elementary step CpH* → (Cp)* + H* over Ru(0001) by harmonic transition-state theory on optB88-vdW//rev-vdW-DF2 (remark: the same calculation in rev-vdW-DF2 missed its lab check on barriers) -> 200 °C forward rate constant, log10(k/s⁻¹) 10.8, 300 °C forward rate constant, log10(k/s⁻¹) 11.2, 400 °C forward rate constant, log10(k/s⁻¹) 11.6, log₁₀(k_−1/s⁻¹), reverse step, per site with θ = 1 for each reacting adsorbate, T = 300 °C 4.2, log10 of the reaction probability per incident gas molecule at 300 °C 0.0
surface decomposition of CH3NH2* to CH3NH* + H* on the Si termination of NbSi2(10-12) by harmonic transition-state theory on optB88-vdW//rev-vdW-DF2 (remark: the same calculation in rev-vdW-DF2 missed its lab check on barriers; the surface itself rearranges) -> 200 °C forward rate constant, log10(k/s⁻¹) 4.6, 300 °C forward rate constant, log10(k/s⁻¹) 6.1, 400 °C forward rate constant, log10(k/s⁻¹) 7.2
O* + NH3* → OH* + NH2* on Si-terminated tetragonal MoSi2(112) by harmonic transition-state theory on rev-vdW-DF2 (remark: this method missed its lab check on barriers; the surface itself rearranges; the barrier may be too low, as DFT didn't follow the whole path; a lower minimum lies just before the saddle) -> base-10 logarithm of the per-site forward rate constant in s⁻¹ at 200 °C and unit coverages 11.0, base-10 logarithm of the per-site forward rate constant in s⁻¹ at 300 °C and unit coverages 11.2, base-10 logarithm of the per-site forward rate constant in s⁻¹ at 400 °C and unit coverages 11.3
the reaction CH2* → CH* + H* on Rh(211) by harmonic transition-state theory on RPBE//rev-vdW-DF2 -> 200 °C forward rate constant, log10(k/s⁻¹) 10.1, 300 °C forward rate constant, log10(k/s⁻¹) 10.5, 400 °C forward rate constant, log10(k/s⁻¹) 10.9, log₁₀(k_−1/s⁻¹), reverse step, per site with θ = 1 for each reacting adsorbate, T = 300 °C 7.3
reaction Al(CH3CH(CH2)CH3)2(CH2CHCH2)* → Al(CH3CH(CH2)CH3)(CH2CHCH2)* + CH3CH(CH2)CH3* on Al/Rh-terminated RhAl(110) by harmonic transition-state theory on r²SCAN+rVV10//rev-vdW-DF2 (remark: the same calculation in rev-vdW-DF2 missed its lab check on barriers; a bond is so stretched that an adsorbate may be little more than its pieces; no saddle was found on the path) -> 200 °C forward rate constant, log10(k/s⁻¹) 11.2, 300 °C forward rate constant, log10(k/s⁻¹) 11.6, 400 °C forward rate constant, log10(k/s⁻¹) 11.9
reaction Si2* → 2 Si* on Al-terminated θ-CuAl2(001) by harmonic transition-state theory on optB88-vdW//rev-vdW-DF2 (remark: the same calculation in rev-vdW-DF2 missed its lab check on barriers; an earlier saddle may be higher; no saddle was found on the path) -> 200 °C forward rate constant, log10(k/s⁻¹) 11.8, 300 °C forward rate constant, log10(k/s⁻¹) 12.1, 400 °C forward rate constant, log10(k/s⁻¹) 12.4, log₁₀(k_−1/s⁻¹), reverse step, per site with θ = 1 for each reacting adsorbate, T = 300 °C 6.7
the reaction NH* → H* + N* on Si-terminated CoSi2(111) by harmonic transition-state theory on optB88-vdW//rev-vdW-DF2 (remark: the same calculation in rev-vdW-DF2 missed its lab check on barriers) -> 200 °C forward rate constant, log10(k/s⁻¹) -3.3, 300 °C forward rate constant, log10(k/s⁻¹) -0.4, 400 °C forward rate constant, log10(k/s⁻¹) 1.6
the reaction MoOCl2* → MoOCl* + Cl* on Si-terminated Mo3Si(110) by harmonic transition-state theory on rev-vdW-DF2 (remark: this method missed its lab check on barriers; the saddle is mainly another motion than the bond's breaking) -> 200 °C forward rate constant, log10(k/s⁻¹) 11.4, 300 °C forward rate constant, log10(k/s⁻¹) 11.7, 400 °C forward rate constant, log10(k/s⁻¹) 11.8, log₁₀(k_−1/s⁻¹), reverse step, per site with θ = 1 for each reacting adsorbate, T = 300 °C 10.7
the reaction Ir(hfac)(CO)* → Ir(CO)* + hfac* on Ir(111), hfac: hexafluoroacetylacetonate by harmonic transition-state theory on RPBE//rev-vdW-DF2 (remark: DFT didn't follow the whole path) -> 200 °C forward rate constant, log10(k/s⁻¹) 5.1, 300 °C forward rate constant, log10(k/s⁻¹) 6.4, 400 °C forward rate constant, log10(k/s⁻¹) 7.4, log₁₀(k_−1/s⁻¹), reverse step, per site with θ = 1 for each reacting adsorbate, T = 300 °C 8.9
surface reaction Si2H6_ad → SiH3SiH2_ad + H_ad on Si-precovered, Si-terminated C54-TiSi2(111) (8.8 Si_ad nm⁻²), simulation cell of 1.36 nm² in the surface plane by harmonic transition-state theory on rev-vdW-DF2 (remark: this method missed its lab check on clean surfaces' barriers) -> 200 °C forward rate constant, log10(k/s⁻¹) 3.9, 300 °C forward rate constant, log10(k/s⁻¹) 5.3, 400 °C forward rate constant, log10(k/s⁻¹) 6.2, log₁₀(k_−1/s⁻¹), reverse step, per site with θ = 1 for each reacting adsorbate, T = 300 °C 0.4, log10 of the reaction probability per incident gas molecule at 300 °C -7.0
the reaction SiN(CH3)2* + H* → HN(CH3)2* + Si* on Si-terminated NiSi2(111) by harmonic transition-state theory on RPBE//rev-vdW-DF2 (remark: the saddle is only one stage's, and another may be higher; DFT didn't follow the whole path) -> base-10 logarithm of the per-site forward rate constant in s⁻¹ at 200 °C and unit coverages 6.3, base-10 logarithm of the per-site forward rate constant in s⁻¹ at 300 °C and unit coverages 7.6, base-10 logarithm of the per-site forward rate constant in s⁻¹ at 400 °C and unit coverages 8.6, log₁₀(k_−1/s⁻¹), reverse step, per site with θ = 1 for each reacting adsorbate, T = 300 °C 6.8
bond scission of adsorbed Al(CH3)3Cl that gives Al(CH3)3* and Cl* on molybdenum (111) by harmonic transition-state theory on optB88-vdW//rev-vdW-DF2 (remark: the same calculation in rev-vdW-DF2 missed its lab check on barriers; no saddle, as the path falls straight to the products) -> 200 °C forward rate constant, log10(k/s⁻¹) 10.5, 300 °C forward rate constant, log10(k/s⁻¹) 10.8, 400 °C forward rate constant, log10(k/s⁻¹) 11.0, log₁₀(k_−1/s⁻¹), reverse step, per site with θ = 1 for each reacting adsorbate, T = 300 °C -1.7
reaction Ru(acac)2(CO)2* → Ru(acac)2(CO)* + CO* on Al-terminated RuAl(100), acac: acetylacetonate by harmonic transition-state theory on r²SCAN+rVV10//rev-vdW-DF2 (remark: the same calculation in rev-vdW-DF2 missed its lab check on barriers; the barrier may be far too high, as the path may not begin at the reactant's lowest pose) -> 200 °C forward rate constant, log10(k/s⁻¹) -5.4, 300 °C forward rate constant, log10(k/s⁻¹) -2.0, 400 °C forward rate constant, log10(k/s⁻¹) 0.4, log₁₀(k_−1/s⁻¹), reverse step, per site with θ = 1 for each reacting adsorbate, T = 300 °C -13.5, log10 of the reaction probability per incident gas molecule at 300 °C 0.0
bond scission of adsorbed CH3N(CH3)CH2C(CH2)O that gives CH3N(CH3)CHC(CH2)O* and H* on copper (111) by harmonic transition-state theory on r²SCAN+rVV10//rev-vdW-DF2 (remark: the same calculation in rev-vdW-DF2 missed its lab check on barriers) -> 200 °C forward rate constant, log10(k/s⁻¹) 4.7, 300 °C forward rate constant, log10(k/s⁻¹) 6.4, 400 °C forward rate constant, log10(k/s⁻¹) 7.6, log₁₀(k_−1/s⁻¹), reverse step, per site with θ = 1 for each reacting adsorbate, T = 300 °C 8.4
reaction NH2* + NH* → NH3* + N* on N/Ti-terminated TiN(100) by harmonic transition-state theory on r²SCAN+rVV10//rev-vdW-DF2 (remark: the same calculation in rev-vdW-DF2 missed its lab check on barriers) -> base-10 logarithm of the per-site forward rate constant in s⁻¹ at 200 °C and unit coverages 0.4, base-10 logarithm of the per-site forward rate constant in s⁻¹ at 300 °C and unit coverages 2.3, base-10 logarithm of the per-site forward rate constant in s⁻¹ at 400 °C and unit coverages 3.6
bond scission of adsorbed CoH(PF3) that gives Co(PF3)* and H* on cobalt (0001) by harmonic transition-state theory on rev-vdW-DF2 (remark: this method missed its lab check on barriers; a ligand is bound by another atom than usual) -> 200 °C forward rate constant, log10(k/s⁻¹) 12.5, 300 °C forward rate constant, log10(k/s⁻¹) 12.6, 400 °C forward rate constant, log10(k/s⁻¹) 12.7
formation of Al(N(CH3)2)* and Cl* from Al(N(CH3)2)Cl* on the IrAl(110) surface terminated by aluminum and iridium by harmonic transition-state theory on rev-vdW-DF2 (remark: this method missed its lab check on barriers) -> 200 °C forward rate constant, log10(k/s⁻¹) 4.8, 300 °C forward rate constant, log10(k/s⁻¹) 6.4, 400 °C forward rate constant, log10(k/s⁻¹) 7.5, log₁₀(k_−1/s⁻¹), reverse step, per site with θ = 1 for each reacting adsorbate, T = 300 °C 10.9
ScHCl2* → ScCl2* + H* on Al/Sc-terminated Al3Sc(111) by harmonic transition-state theory on r²SCAN+rVV10//rev-vdW-DF2 (remark: the same calculation in rev-vdW-DF2 missed its lab check on barriers) -> 200 °C forward rate constant, log10(k/s⁻¹) 11.1, 300 °C forward rate constant, log10(k/s⁻¹) 11.5, 400 °C forward rate constant, log10(k/s⁻¹) 11.8, log₁₀(k_−1/s⁻¹), reverse step, per site with θ = 1 for each reacting adsorbate, T = 300 °C 10.3
the reaction AlCl3* → AlCl2* + Cl* on Al/Co-terminated CoAl(110) by harmonic transition-state theory on r²SCAN+rVV10//rev-vdW-DF2 (remark: the same calculation in rev-vdW-DF2 missed its lab check on barriers; it probably has a faster way to split; DFT didn't follow the whole path; the slab's lower magnetic state isn't used) -> 200 °C forward rate constant, log10(k/s⁻¹) 10.2, 300 °C forward rate constant, log10(k/s⁻¹) 10.6, 400 °C forward rate constant, log10(k/s⁻¹) 10.9, log₁₀(k_−1/s⁻¹), reverse step, per site with θ = 1 for each reacting adsorbate, T = 300 °C 5.2, log10 of the reaction probability per incident gas molecule at 300 °C 0.0
surface reaction MoO(H2O)N(ads) → MoON(ads) + H2O(ads) on Mo/N-terminated β-Mo2N(001) by harmonic transition-state theory on optB88-vdW//rev-vdW-DF2 (remark: the same calculation in rev-vdW-DF2 missed its lab check on barriers) -> 200 °C forward rate constant, log10(k/s⁻¹) 7.2, 300 °C forward rate constant, log10(k/s⁻¹) 8.2, 400 °C forward rate constant, log10(k/s⁻¹) 8.9, log₁₀(k_−1/s⁻¹), reverse step, per site with θ = 1 for each reacting adsorbate, T = 300 °C 9.8
reaction of adsorbed RuCl2 with adsorbed H to form adsorbed RuCl and adsorbed HCl on the (110) surface of CsCl-structured RuSi terminated by both Ru and Si by harmonic transition-state theory on optB88-vdW//rev-vdW-DF2 (remark: the same calculation in rev-vdW-DF2 missed its lab check on barriers) -> base-10 logarithm of the per-site forward rate constant in s⁻¹ at 200 °C and unit coverages -2.4, base-10 logarithm of the per-site forward rate constant in s⁻¹ at 300 °C and unit coverages 0.3, base-10 logarithm of the per-site forward rate constant in s⁻¹ at 400 °C and unit coverages 2.3, log₁₀(k_−1/s⁻¹), reverse step, per site with θ = 1 for each reacting adsorbate, T = 300 °C 9.9
the reaction Pt(CH2CHCH2)(CH2CCH2)* → Pt(CH2CHCH2)* + CH2CCH2* on Pt(111) by harmonic transition-state theory on optB88-vdW//rev-vdW-DF2 (remark: the same calculation in rev-vdW-DF2 missed its lab check on barriers; the saddle has no imaginary mode on a rigid slab) -> 200 °C forward rate constant, log10(k/s⁻¹) 9.0, 300 °C forward rate constant, log10(k/s⁻¹) 9.6, 400 °C forward rate constant, log10(k/s⁻¹) 10.1, log₁₀(k_−1/s⁻¹), reverse step, per site with θ = 1 for each reacting adsorbate, T = 300 °C 9.4
TaI5* + AlH2* → TaI4* + AlH2I* step on the (110) surface of Al3Ta with Al termination by harmonic transition-state theory on rev-vdW-DF2 (remark: this method missed its lab check on barriers; a lower minimum lies just before the saddle; further bonds break past the saddle) -> base-10 logarithm of the per-site forward rate constant in s⁻¹ at 200 °C and unit coverages 12.4, base-10 logarithm of the per-site forward rate constant in s⁻¹ at 300 °C and unit coverages 12.4, base-10 logarithm of the per-site forward rate constant in s⁻¹ at 400 °C and unit coverages 12.4
surface reaction CH3CH2CH2(a) → CH3CH2CH(a) + H(a) on the Si termination of TiSi(210) (unit cell axes b < c < a) by harmonic transition-state theory on rev-vdW-DF2 (remark: this method missed its lab check on barriers; the barrier may be too low, as DFT didn't follow the whole path) -> 200 °C forward rate constant, log10(k/s⁻¹) 7.1, 300 °C forward rate constant, log10(k/s⁻¹) 8.1, 400 °C forward rate constant, log10(k/s⁻¹) 8.8, log₁₀(k_−1/s⁻¹), reverse step, per site with θ = 1 for each reacting adsorbate, T = 300 °C 5.1